Computed values

orthorhombic Se4SiSn2 in Pnma, (100)-oriented surface by r2SCAN → ionization potential 4.79 eV
triclinic MoNa4O5 in P-1, (001)-oriented surface by r2SCAN → adsorption energy of H on an anion -0.11 eV
Ba3ZnO4 in R-3c, interstitial O by r2SCAN → binding energy of one added O atom 0.39 eV, volume that one added O atom takes up 7.2 Å³, change of the cell's net moment with one O atom added 0.00 μB
orthorhombic ErRh3Si2 in Imma, (121)-oriented surface by r2SCAN → work function 4.44 eV
ε-FeSi in P213, (221) surface, no spin by PBEsol (remark: may be polar) → surface energy 2.97 J/m2
rhombohedral KNaNbO6Sb in R3 by HSE06 → calculated least direct gap 4.33 eV, calculated band gap with spin-orbit coupling 4.28 eV
tetragonal B2Mo2Os in P4/mbm by r2SCAN → bulk modulus 343 GPa
Sb6As8Te21 in P31c by HSE06 → calculated band gap 0.77 eV